Calculated properties

Si substituting for Al at the Σ3 (112)[1-10] symmetric tilt grain boundary in L1_2 Al3Sc, one Al atom replaced by solute per 1.64 nm² of GB, 0.9 Å from the boundary plane | r2SCAN (remark: not checked against measurements) | bulk-to-segregation-site energy difference for the solute, substitutional in bulk Al3Sc as reference (negative = exothermic segregation): -0.30 eV
the reaction SiF2I* → SiFI* + F* on Si-terminated PtSi(011) (axes b < a < c) | optB88-vdW//rev-vdW-DF2 (remark: the same calculation in rev-vdW-DF2 missed its lab check) | intrinsic activation energy of the surface step, from the adsorbed reactant: 0.61 eV
*CHCCHCCCH + *O → *CHCCCHCC + *OH on Ru(10-11) | harmonic transition-state theory on RPBE//rev-vdW-DF2 | log10(k_f/s⁻¹) at 200 °C, per site at unit coverages: -2.6 | log10(k_f/s⁻¹) at 300 °C, per site at unit coverages: 0.2 | log10(k_f/s⁻¹) at 400 °C, per site at unit coverages: 2.1 | common logarithm of the rate constant of the back reaction in s⁻¹ per site, at 300 °C and unit coverages: 4.2
amorphous oxide of In and Ga in the atomic ratio 1:1, O atom (neighbours Ga at 1.87 Å (which has 4 O), Ga at 1.88 Å (4 O), Ga at 1.91 Å (3 O); 3.16 Å from the defect) at an O vacancy (charge 0; the missing O was bonded to 2 In and 1 Ga; nearest metals Ga at 1.5 Å, In at 1.7 Å, In at 2.7 Å, Ga at 3.1 Å and Ga at 3.2 Å) | HSE06 on r²SCAN geometries (remark: such values missed their lab check; a learned potential made the glass) | ¹⁷O quadrupolar coupling constant C_Q: 5.30 MHz | quadrupolar asymmetry parameter η_Q: 0.62
N2H4(a) → NH2NH(a) + H(a) on the Rh(111) surface with a preadsorbed chlorine density of 4.0 atoms/nm², surface cell area 1.01 nm² | optB88-vdW//rev-vdW-DF2 (remark: the same calculation in rev-vdW-DF2 missed its lab check on clean surfaces' barriers) | intrinsic activation energy of the surface step, from the adsorbed reactant: 1.11 eV | E_a,rev (from separately adsorbed products): 1.02 eV | transition-state destabilization relative to the clean surface, both energies referenced to the gas (positive = less stable): 0.13 eV
amorphous Al2O3 with 7.2 F per nm², reaction Al(Me2amd)2* + F* → Al vacancy + AlF(Me2amd)2(g) (Me2amd = N,N'-dimethylacetamidinate) at a top Al atom (originally bonded to 2 O and 2 F), 1.11 nm² cell | RPBE//r²SCAN+rVV10 (remark: not checked against measurements; crowded by its periodic images; one patch of a glass that a learned potential made; the surface is metastable, as it has a lower form) | ΔE_des of the etch product: 0.32 eV
gaseous n-C3F7, name: heptafluoropropyl radical | PBE0-D3(BJ)//ωB97X-D3(BJ) | adiabatic ionization energy: 9.18 eV
the gas-phase reaction GeMe3Br → GeMe2Br + Me | CCSD(T)//PBE0-D3(BJ) | enthalpy of bond dissociation at 298 K: 336.5 kJ/mol
sinoite (Si2ON2), point defect P_O | HSE06 | P–N nearest-neighbour bond length for charge +3: 1.92 Å | off-centre displacement of the P atom at charge +3: 2.04 Å | P–N nearest-neighbour bond length for charge +2: 1.93 Å | off-centre displacement of the P atom at charge +2: 1.31 Å | P–Si nearest-neighbour bond length for charge +1: 2.11 Å | off-centre displacement of the P atom at charge +1: 1.12 Å
Re in P63/mmc, #194, hydrogen interstitial migration, highest saddle point along the three-dimensional migration path, H with 3 Re in its first coordination shell | r2SCAN | lower local-mode energy ħω_⊥ of hydrogen transverse to the path (frozen host): 232 meV | higher H vibrational frequency ħω normal to the jump path in a rigid host lattice: 240 meV
gaseous CoOCl⁺, quartet, cation of: chlorooxocobalt | B2GP-PLYP-D3(BJ)//ωB97X-D3(BJ) (remark: a ground state's spin is unsure; spin-contaminated; an electronic state is unsure) | ΔE(quartet → sextet) excluding zero-point energy: -0.60 eV
gaseous MoBr2(CO)⁺, quartet, cation of: dibromo(carbonyl)molybdenum | PBE0-D3(BJ)//ωB97X-D3(BJ) (remark: the doublet is spin-contaminated, so the true gap may differ much) | electronic energy of the doublet relative to the quartet: 0.31 eV
Cl⁻ formation from gaseous HfH2Cl by electron-induced ion-pair dissociation, leaving HfH2⁺ | PBE0-D3(BJ)//ωB97X-D3(BJ) (remark: not checked against measurements) | thermochemical threshold E_th(0 K): 8.94 eV
wurtzite CdSe in P63mc, Br on Se's site | HSE06 + a hydrogenic model with r²SCAN's band mass (remark: spin-orbit coupling matters here, and is left out; this method missed its lab check) | donor level (+/0) above E_v: 1.57 eV | donor level (+/0) below E_c: 0.02 eV
reaction 48/13 Al3Ta(s) + Ta((CH3)3CN)(N(CH3)2)3(g) → 23/13 Al4C3(s) + 4 AlN(s) + 61/13 TaC(s) + 27/2 H2(g) | RPBE//rev-vdW-DF2 (remark: this method missed its lab check, putting depositions too far uphill) | electronic contribution to the reaction energy: -5.32 eV | reaction free energy ΔG(T = 200 °C, p_i = 1 bar for each gas): -14.77 eV | reaction free energy ΔG(T = 300 °C, p_i = 1 bar for each gas): -16.09 eV | reaction free energy ΔG(T = 400 °C, p_i = 1 bar for each gas): -17.45 eV
neutral Mn atom interacting with a neutral Pb atom in vacuum, sign convention: + for a positive Pb end, state: lowest found | scalar-relativistic r²SCAN | electric dipole moment μ(r = 0.8 Å): 2.55 D | electric dipole moment μ(r = 0.9 Å): -1.70 D | electric dipole moment μ(r = 1 Å): -2.30 D | electric dipole moment μ(r = 1.1 Å): 1.38 D | electric dipole moment μ(r = 1.2 Å): -0.94 D | electric dipole moment μ(r = 1.3 Å): -0.86 D
the gas-phase dissociation W(CO)(N2)⁺ → W(N2)⁺ + CO | ωB97M-V//ωB97X-D3(BJ) (remark: not checked against measurements) | ΔE_diss(0 K): 1.70 eV
rhombohedral LaAlO3 in R-3c, vacancy of La, in its lowest form at each charge | HSE06 (remark: rough, as the host's stress is far from linear; the supercell may bias an open shell's anisotropy; it may have changed its form; not checked against measurements) | thermodynamic transition level (-1/-2) relative to the valence band maximum, uniaxial stress along [100] giving +1% strain, energetically preferred orientation: 0.592 eV
a 5-layer stack of WS2 in AbA BcB CaC AcA CaC stacking, sites lettered from the bottom, anions in capitals | r²SCAN+rVV10 | interlayer spacing between layers 1 and 2 from the bottom (nearest atomic planes): 3.127 Å | interlayer spacing between layers 2 and 3 from the bottom (nearest atomic planes): 3.117 Å | interlayer spacing between layers 3 and 4 from the bottom (nearest atomic planes): 3.125 Å | interlayer spacing between layers 4 and 5 from the bottom (nearest atomic planes): 3.134 Å
isolated Zn adatom on the clean, Ti-terminated TiN(111) surface | RPBE (remark: the same calculation in r2SCAN+rVV10 missed its lab check on barriers; the slab's magnetism may be an artefact) | hopping barrier along the easiest diffusion direction: 0.111 eV
reaction TaBr5* + H* → TaBr4* + HBr* on Al-terminated Al3Ta(110) | RPBE//rev-vdW-DF2 (remark: close to its periodic image, so may depend on the cell's size; probably too high; only an estimate, as no saddle converged) | activation energy E_a (reference: reactants adsorbed separately): 0.40 eV
bare m-ZrO2(-111) surface, ordered monolayer of the carboxylic acid C9H18O2 (R-COOH → RCOO* + H*, R = octyl, H* on a surface anion), 2.25 molecules/nm², 1 per cell | BEEF-vdW on rev-vdW-DF2 geometries (remark: this kind of calculation missed its lab check; such changes were mostly too negative) | vacuum level shift ΔE_vac on coating, excluding band bending: -1.08 eV
rutile TiO2 with 2 W for Ti and 1 Ti vacancy in 8 formula units, lowest arrangement found, stress-free, space group C2/m, the ideal rutile cell's axes a ≤ b, single domain at 0 K and fixed strain | r²SCAN+rVV10 with PBEsol's Born charges and ε∞ (remark: this method missed its lab check; a very soft mode makes the permittivity uncertain along one axis; its symmetry isn't settled; undoped rutile TiO2 comes out much too soft) | lower bound on the mean static permittivity: 73 | lower bound on the static permittivity along a: 89 | lower bound on the static permittivity along b: 89 | static k value in the c direction: 43.2
tetragonal ZrO2:Ti (P42/nmc, Ti at 6.25% of cations), epitaxial constraint: polar phase (111), biaxial strain 0%, orientation of lowest energy for this phase, 1 SQS, Zr30Ti2O64 | r²SCAN+rVV10 | average Bader charge per Ti atom: 2.34 e | average Bader charge per Zr atom: 2.70 e | average Bader charge per O atom: -1.34 e